Simulation summary

SnGe6Se3Te4 (R3m), +1.5% biaxial strain in the (0001) plane | r²SCAN+rVV10 | strain-induced change in total energy: 3.329 meV per atom | mean in-plane stress σ∥ (positive = tensile): 1.380 GPa
monoclinic AlNbO₄, -0.8% axial strain in the [010] direction | GGA-PBEsol | hole effective mass mh* harmonically averaged over directions: 2.788 m0 | strain-induced change in total energy: 0.729 meV per atom | tension-positive uniaxial stress: -2.257 GPa
HfTa₃Zn₈ (P3m1) | GGA-PBEsol | volumetric mass density: 11.69 g/cm^3 | avg. NN distance rNN: 2.594 Å | lattice parameter a: 5.027 Å | unit cell dimension c: 8.075 Å | mean bond length between the Ta site and its 16 nearest neighbours: 2.956 Å
BiAs₂SbSe₂Te₄ (Pm) | rev-vdW-DF2 | ΔHf: -0.10 eV atom⁻¹
Ge2H2Cl4 (P21/c) | TASK (remark: doubtful) | CBM effective mass: 4.14 m0
Sc₂MoS (R-3m) | GGA-PBEsol | density of states within about 0.2 eV of the Fermi energy: 1.211 states/eV per atom | Fermi velocity averaged over the Fermi surface: 2.154 10⁵ m/s | DOS spin polarization near EF: -8.32 % | maximum local spin moment: 0.369 Bohr magnetons
CBrN (R3m) | HISS+SOC | theoretical smallest direct gap: 7.645 eV | hole effective mass mh* harmonically averaged over directions: 1.884 m0
NiAuPd3Al (P-6m2) | r2SCAN meta-GGA | atomic volume: 14.8 Å³/atom
CsRb₂MnO₄ (I-42m) | rMS-RPBEl | ΔHf: -1.57 eV atom⁻¹
TiSe₂ (R3m) | GFN1-xTB (tight binding) (remark: doubtful: it relaxed to a cell whose proportions differ from the given one's by over 8%) | density of states within about 0.2 eV of the Fermi energy: 1.728 states/eV per atom | Fermi velocity averaged over the Fermi surface: 0.596 10⁵ m/s
CdZn2STe2 (C222) | MACE-MPA-0 (machine-learned potential) (remark: without LO-TO splitting) | highest Γ-point phonon frequency: 230 1/cm
RbClF (I4/mmm) | HSE06 hybrid DFT | ΔHf: -1.85 eV atom⁻¹
TaWMo2Se8 (P-6m2), +1.5% biaxial strain in the (0001) plane | DFT-LDA | density of states within about 0.4 eV of the Fermi energy: 0.206 states/eV per atom
SrAuAs (P-6m2) | vdW-DF | ΔHf: -0.96 eV atom⁻¹
Ti₄CoGa₃ (P4/mmm) | PET-OMat-S (machine-learned potential) | lowest zone-centre optic mode frequency (negative when imaginary): 69.02 1/cm
SrCu₂O₂ (I4₁/amd), (110) plane strained biaxially by +1% | PET-OMAD-S (machine-learned potential) | strain-induced change in total energy: 1.046 meV per atom | mean in-plane stress σ∥ (positive = tensile): 1.207 GPa
CdPb₄Se₅ (I4/mmm), (110) plane strained biaxially by +2% | HSE06 hybrid DFT | theoretical smallest direct gap: 1.199 eV | hole effective mass mh* harmonically averaged over directions: 0.220 m0 | strain-induced change in total energy: 7.245 meV per atom | mean in-plane stress σ∥ (positive = tensile): 1.847 GPa
hexagonal SrNiO3 (P63/mmc), at 3 GPa | TASK | hole effective mass mh* harmonically averaged over directions: 3.814 m0
SrHg₂InBi (C2/m) | MACE-MPA-0 (machine-learned potential) | lowest zone-centre optic mode frequency (negative when imaginary): 23.78 1/cm
Sr₂ZrPd₃Sb₄ (P-4m2) | r2SCAN meta-GGA | lowest zone-centre optic mode frequency (negative when imaginary): 14.59 1/cm
Pb₃CdSSe₃ (Imm2) | HSE06 hybrid DFT (remark: doubtful) | CBM effective mass: 0.19 m0
InB₃N₂P₂ (Pm) | PET-MAD-S 1.6 (machine-learned potential) | Voigt–Reuss–Hill shear modulus: 25.79 GPa | VRH Young's modulus: 63.57 GPa | Poisson's ratio from the Hill-averaged bulk and shear moduli: 0.232 | longitudinal acoustic velocity (polycrystalline average): 4.784 km/s | transverse wave speed cT in a polycrystalline solid: 2.825 km/s | Debye temperature from elastic wave velocities: 375.9 K
VTi2Si2C5 (P3m1), +3% biaxial strain in the (11-20) plane, other dimensions held | r2SCAN meta-GGA | density of states within about 0.2 eV of the Fermi energy: 0.372 states/eV per atom | DOS spin polarization near EF: 60.87 % | maximum local spin moment: 0.592 Bohr magnetons
Mo₄GaC₂P (P-6m2) | r2SCAN meta-GGA | power reflection coefficient at 589 nm: 54.30 % | RI at 589 nm: 2.812 | imaginary refractive index (589 nm): 3.175 | RI at 193 nm: 2.350 | imaginary refractive index (193 nm): 2.603
IrTi₇ (I4/mmm) | r2SCAN meta-GGA | ΔHf: -0.25 eV atom⁻¹
SnPb₇Se₄Te₄ (Pm), (010) plane strained biaxially by -2.4% | GFN1-xTB (tight binding) | atomic volume: 26.6 Å³/atom
Mg₈Te₃Se₅ (Cm) | rVV10 | atomic volume: 29.5 Å³/atom
TaMo (Pm-3m) | HSE12s | atomic volume: 16.5 Å³/atom
WNb3C2N2 (P3m1) | r2SCAN meta-GGA | ΔHf: -0.74 eV atom⁻¹
CsHgGaF6 (P312), +4.5% shear strain between [11-20] and [1-100] | GLLB-SC | CBM effective mass: 1.11 m0
ZnS (P42/mnm) | GGA-PBEsol | ΔHf: -0.76 eV atom⁻¹; vs measured: ZnS (zinc blende, F-43m): formation enthalpy = -203 kJ/mol (298 K)
Mn₆Fe₃Co₂Ni (Cc) | MACE-MPA-0 (machine-learned potential) | ΔHf: 0.03 eV atom⁻¹